formula & space group & system & method & result \\
\hline
Cu₂CoAuP₂ & Pmn2₁ & - & PBE & DOS within ~0.4 eV of E_F 0.523 states/eV per atom \\
Al2GaAs3 & I-4m2 & +3% biaxial strain in the (110) plane & PBE & m_h* (harmonic average over directions) 0.128 m0; strain energy per atom 13.23 meV/atom; ⟨σ_∥⟩ (tension positive) 2.895 GPa \\
Sn & Pm3̄m & - & PBE & DOS within ~0.2 eV of E_F 0.593 states/eV per atom; average Fermi velocity 13.01 10⁵ m/s \\
CoZr3Ni2Si3 & P3m1 & - & vdW-DF-C09 & DOS within ~0.2 eV of E_F 0.562 states/eV per atom \\